Simulation summary

## free-standing (101) slab of tetragonal (P42/nmc) HfO2 with 3 cation layers, indexed with a = 3.6 Å, b = 3.6 Å, c = 5.2 Å, 4 × (O → 2 F) per 45 Å² surface cell on each side
HSE06 on r2SCAN+rVV10 geometries results
remark: not checked against measurements
total energy of the corresponding bulk phase relative to the bulk m-phase (P21/c): 154.7 meV per cation

## Li5Ni3N3 (P-62m), relaxed using the r2SCAN functional
HSE06 + Boltzmann transport with a constant mean free path results
remark: the same calculation in r2SCAN missed its lab check; a component's sign depends on the scattering that is assumed; so anisotropic that a polycrystal's value can lie far from the mean; numerically unsure, as it hardly conducts in one direction
ordinary Hall coefficient R0 at 295 K in a weak field parallel to a (negative for electron-like carriers): 0.082 ×10⁻¹⁰ m³/C
normal Hall coefficient at 295 K in a weak magnetic field parallel to c (negative for n-type conduction): -13.9 ×10⁻¹⁰ m³/C
ordinary Hall effect (OHE) coefficient averaged over orientations at 295 K (weak field, negative for electrons): -4.58 ×10⁻¹⁰ m³/C

## InGaZnO4 (P2/m), rhodium dopant on a gallium site (RhGa), Ga and Zn ordered in rows, charge +1, spin 1/2, about Cs symmetry, nucleus: Zn with 4 O at 1.96 to 2.06 Å, 3.42 Å from the atom with the most spin, mean of 2 alike
HSE06 results
eQV_zz/h (⁶⁷Zn): 17.2 MHz
EFG asymmetry (Vxx − Vyy)/Vzz: 0.48
Voronoi spin population of the atom: 0.006 electrons
s-projected spin magnetization within the atom's PAW sphere: 0.001 electrons
local p-channel spin population (PAW-sphere projection): 0.003 electrons
atomic d spin population ρd (PAW sphere): 0.003 electrons

## pristine Rh(111), O atom (bonded to C, and to Rh of the surface; accepting an H bond from O) of intact adsorbed acetylacetone (enol), coverage = 1.01/nm2
RPBE ΔSCF on r2SCAN+rVV10 geometries results
remark: not checked against measurements
core-level O 1s binding-energy shift (relative to O bonded to C in gaseous Hacac, after adding the adsorbate-free surface's work function): -1.77 eV

## a single Ru adatom on Co(0001) under 3% of biaxial tension
transition-state theory on RPBE results
remark: not checked against measurements
surface-diffusion hop rate per path, lowest-barrier direction, 25 °C: 2e+10 s⁻¹
surface-diffusion hop rate per path, lowest-barrier direction, 100 °C: 5e+10 s⁻¹

## 4H-SiC, carbon-silicon pair (CSi–SiC), polytype 4H, total charge Q = 0, local symmetry Cs
r²SCAN results
average C–C bond length over 3 bonds to the defect C: 1.661 Å
bond length r(Si–C) in the defect centre: 1.846 Å
net spin magnetic moment: 0 μB

## HfO2 on InP(001) with In termination, In atom (bonded to 1 H at 1.72 Å, 1 O at 2.16 Å and 2 P at 2.55 to 2.56 Å; 0.5 Å into the InP from the interface) in a stack
PBEsol ΔSCF on HSE06 geometries results
remark: atoms' shifts narrowly missed their lab check; one small model of the interface
In 3d core-electron binding energy shift (ΔCEBE), with the InP interior average set to zero: 0.12 eV
initial-state In 3d CLS (vs. InP interior average): -0.16 eV
final-state term of ΔEB(In 3d) relative to the mean line in the InP interior: 0.28 eV

## surface decomposition of CH3N* to CH3* + N* on the Si termination of Mo5Si3(110)
rev-vdW-DF2 results
remark: this method missed its lab check
Ea from the adsorbed reactant: 2.26 eV

## three-coordinated Ge defect (2 × Ge, 1 × O neighbors) near the interface of Ge(001) with Al2O3, 0.9 Å into the Ge from interface 1, the upper (001) face of Ge against Al2O3, total charge +1, reaction: Ge-H + H on an anion → bare Ge + H2
r²SCAN results
remark: one path at one site in one model; not checked against measurements
initial-state energy relative to the isolated neutral dangling bond, gas-phase H2 and a hole at the Ge valence-band maximum: -0.86 eV
energy of the transition state with respect to a lone neutral dangling bond, a free H2 molecule and a hole at the Ge VBM: 0.80 eV

## XeF2 on an amorphous Al2O3 film surface with [OH] = 7.2 nm⁻², coverage 0.90 × 10¹⁴ cm⁻², molecular state
r2SCAN+rVV10 results
remark: one small patch, and a learned potential made the glass; the surface is metastable, as it has a lower form; at best metastable, as a reacted form is lower in r2SCAN+rVV10
shortest bond from adsorbate F to surface Al: 1.94 Å
largest Xe-F bond length change upon adsorption: 0.139 Å

## amorphous SiO2 with 4.1 OH per nm², MoO2Cl2 adsorbed on a full inhibitor layer of aniline (bound by aniline + OH* → C6H6N* + H2O; 3.4 per nm²), 1.45 nm² cell
rev-vdW-DF2//r2SCAN+rVV10 results
remark: not checked against measurements; one patch of a glass that a learned potential made; the slab has a lower form
energy of molecular adsorption, with negative values meaning bound: -0.50 eV

## the reactant complex of the gas-phase addition MoO2Cl2 + H2O → MoO(OH)2Cl2, singlet
ωB97M-V//ωB97X-D3(BJ) results
remark: not checked against measurements
enthalpy relative to the separated reactants at 298 K: -36.4 kJ/mol

## cuprite (Cu2O), chlorine-hydrogen pair (Cl(O)–H(i)), most stable configuration of each charge state
r²SCAN results
remark: not checked against measurements
(0/−) level relative to the valence band maximum: 0.69 eV
pressure derivative of the (0/-1) level position above the valence-band maximum: -60 meV/GPa
linear pressure coefficient of E_CBM − ε(0/-1): 78 meV/GPa

## RbAu5 (P6/mmm), relaxed using the r2SCAN functional
PBEsol + Boltzmann transport with a constant mean free path results
remark: not checked against measurements
three-axis-averaged transverse orbital Δρ/ρ(0) at Bℓ = 100 T nm (ℓ the mean free path): 2.3 %
three-axis-averaged transverse orbital Δρ/ρ(0) at Bℓ = 1000 T nm (ℓ the mean free path): 50 %
relative resistivity change from orbital motion in a longitudinal magnetic field, averaged over three axes at Bℓ = 100 T nm: 1.1 %
relative resistivity change from orbital motion in a longitudinal magnetic field, averaged over three axes at Bℓ = 1000 T nm: 20 %

## H3PO4-induced splitting of Ga(OH)2(H2O)-AsH2 (GaAs model cluster) at its Ga–As bond under aqueous conditions, explicit solvation by 4 further H2O, 1 mol dm⁻³ etchant, mechanism in which the metal first coordinates the new ligand
PBE0-D3(BJ)/SMD//B3LYP-D4 results
remark: this method missed its lab check; includes the metal's uptake of water; the metal may hold too few waters
product-complex free energy at 25 °C, referenced to the free reactants: -14.3 kJ/mol

## perovskite-type SrTiO3 in which zirconium replaces 1 of the titanium atoms in 4 formula units, (001)-oriented film under +3% biaxial strain, space group P1
r2SCAN+rVV10 results
remark: not checked against measurements; for one orientation of the dopants; its symmetry isn't settled
average Sr bond length: 2.754 Å
minimum bond length around Sr: 2.578 Å
effective number of neighbours coordinating strontium: 10.2
maximum Sr displacement from the ideal position: 0.18 Å
average Zr bond length: 2.077 Å
minimum bond length around Zr: 2.047 Å

## beta-Si3N4 (P63/m), Sn on Si's site, charge -1, spin 1/2, about Cs symmetry, nucleus: N with 3 Si at 1.74 to 1.77 Å, 3.03 Å from the atom with the most spin
r2SCAN on HSE06 geometries results
remark: this charge is never the stable one; in a test radical the isotropic part was over 25% off the all-electron value
a_iso(¹⁴N): 4.84 MHz
b(¹⁴N) in A∥ = a + 2b: 1.32 MHz

## Mn_4 on TiN(111) whose next N layer is fully replaced by NH, most stable flat-lying geometry
r2SCAN+rVV10 results
remark: an idealized termination
shortest Mn-Mn internuclear distance in the cluster: 2.83 Å
shortest distance to a surface N atom: 2.08 Å
overall charge state of the cluster from Bader charge analysis: 3.18 e
μ_spin(cluster), Hirshfeld: 0.6 μB
cluster–substrate binding energy excluding the relaxation of the detached cluster (positive = bound): 6.77 eV

## diamond cubic Si, indium-lithium pair (In(Si)–Li(i)), charge 0, atom: Li with 9 Si at 2.49 to 2.77 Å and 1 In at 2.50 Å, part of the defect
PBEsol ΔSCF on r2SCAN geometries results
remark: such values missed their lab check, which had only other elements; one k-point can split like atoms by about 0.3 eV
Li 1s XPS chemical shift vs. interstitial Li (q = +1): -0.44 eV

## otherwise hydrogen-terminated silicon (001)-2×1 surface in which the first atom shares its dimer with one tin atom, reaction Cl* + H* → HCl(g) (recombinative desorption) at neighbouring atoms of two dimers in one row (Si-Cl and Si-H), 2.36 nm² supercell
RPBE//r2SCAN+rVV10 results
remark: not checked against measurements
E_rxn to fully separated products: 2.73 eV

## SrIrGe3 (I4mm), relaxed using the r2SCAN functional
HSE06 results
ballistic-limit conductance per cross-sectional area, current crossing the (001) plane: 0.435 ×10¹⁵ S/m²
ballistic-limit conductance per cross-sectional area, current crossing the (100) plane: 0.321 ×10¹⁵ S/m²
ballistic-limit conductance per cross-sectional area, current crossing the (110) plane: 0.315 ×10¹⁵ S/m²
ballistic-limit conductance per cross-sectional area, current crossing the (101) plane: 0.357 ×10¹⁵ S/m²
ballistic-limit conductance per cross-sectional area, current crossing the (111) plane: 0.333 ×10¹⁵ S/m²

## amorphous In-Ga mixed oxide with a molar In-to-Ga ratio of 1:2, O atom (bonded to 2 In and 1 Ga at 1.79 to 2.14 Å), non-defective cell, melt-quench realization 2
LAK on r2SCAN geometries results
remark: such values missed their lab check; a learned potential made the glass
electric quadrupole coupling constant C_Q of the O-17 nucleus: 4.45 MHz

## product complex of the gas-phase silylation Ir(MeCp)(cod) + SiH4 → Ir(SiH3)(cod) + MeCpH, singlet; MeCpH: 1-methylcyclopentadiene, cod: 1,5-cyclooctadiene
ωB97M-V//ωB97X-D3(BJ) results
remark: not checked against measurements
enthalpy relative to the separated reactants at 298 K: -15.1 kJ/mol

## NaAuIn2 (Cmcm), r2SCAN structure, axes a < c < b
LAK + Boltzmann transport with a constant mean free path results
remark: the same calculation in r2SCAN missed its lab check; the mean Hall coefficient's sign depends on the scattering that is assumed
apparent carrier concentration from the magnitude of the mean Hall coefficient at 295 K: 12.5 ×10²² cm⁻³
Hall mobility per nm of mean free path at 295 K: 0.263 cm²/Vs